Simulation summary

crystal & theory & remark & result \\
\hline
amorphous ZnO–Ga2O3–HfO2–SnO2 (41.1 mol% ZnO, 14.3 mol% Ga2O3, 28.6 mol% HfO2, 16 mol% SnO2) & r2SCAN & a learned potential made the glass & static dielectric constant 14.4 \\
amorphous Si49La37Al14 oxide & a learned potential & - & density 4.021 g/cm³; number density 68.64 atoms/nm³; mean coordination of the cations 5.212 \\
amorphous As17Se83 (at.%) & r2SCAN with HSE06's shift & a learned potential made the glass & refractive index at 1550 nm 2.697 \\
amorphous Ge38Se33Te29 & r2SCAN with HSE06's shift & a learned potential made the glass; this method failed a lab check: Tauc gap, between like materials & theoretical Tauc gap 0.784 eV \\
amorphous HfO2–SiO2–Ta2O5 (55.6 mol% HfO2, 33.3 mol% SiO2, 11.1 mol% Ta2O5) & r2SCAN+rVV10 & a learned potential made the glass & density 6.772 g/cm³; Young's modulus 105 GPa; mean coordination of the cations 5.39; mean bond length 1.959 Å; formation energy -3.31 eV/atom \\
amorphous Ta2O5–HfO2–ZrO2 (37 mol% Ta2O5, 34.2 mol% HfO2, 28.8 mol% ZrO2) & r2SCAN+rVV10 & a learned potential made the glass & density 7.627 g/cm³; Young's modulus 107 GPa; mean coordination of the cations 5.99; mean bond length 2.041 Å; formation energy -3.30 eV/atom \\
amorphous SiO2–SrO–B2O3 (74.3 mol% SiO2, 20.9 mol% SrO, 4.7 mol% B2O3) & r2SCAN & a learned potential made the glass & static dielectric constant 5.51 \\
amorphous SiO2–MgO (58 mol% SiO2, 42 mol% MgO) & r2SCAN+rVV10 & a learned potential made the glass & density 2.690 g/cm³; Young's modulus 92.5 GPa; mean coordination of the cations 4.34; mean bond length 1.812 Å; formation energy -2.98 eV/atom \\
amorphous Al0.92Y0.08O0.96N0.36 & r2SCAN+rVV10 & a learned potential made the glass & density 3.328 g/cm³; Young's modulus 174 GPa; mean coordination of the cations 4.44; mean bond length 1.884 Å; formation energy -2.71 eV/atom \\
amorphous TiO2–Ta2O5–HfO2–ZrO2 (79.6 mol% TiO2, 4.7 mol% Ta2O5, 8.4 mol% HfO2, 7.3 mol% ZrO2) & r2SCAN with HSE06's shift & a learned potential made the glass & theoretical Tauc gap 4.11 eV; refractive index at 633 nm 2.325 \\
amorphous Al0.51Si0.49O1.14N0.4 & r2SCAN with HSE06's shift & a learned potential made the glass & theoretical Tauc gap 5.43 eV; refractive index at 633 nm 1.713 \\
Ni56Ir28P16 glass (at.%) & r2SCAN & a learned potential made the glass & density 12.63 g/cm³; mean coordination 11.6; mean bond length 2.530 Å; formation energy -0.0996 eV/atom \\
amorphous Sb18As13Te56.6Se12.4 & HSE06 & a learned potential made the glass & theoretical gap without tail states 1.24 eV \\
amorphous Ge33Te21Se34S12 (at.%) & r2SCAN with HSE06's shift & a learned potential made the glass; this method failed a lab check: Tauc gap, between like materials & theoretical Tauc gap 1.10 eV \\
amorphous Ge21Si42Se37 (at.%) & r2SCAN & a learned potential made the glass & static dielectric constant 12.6 \\
amorphous Ge24In20Te56 & r2SCAN with HSE06's shift & a learned potential made the glass & refractive index at 1550 nm 4.320 \\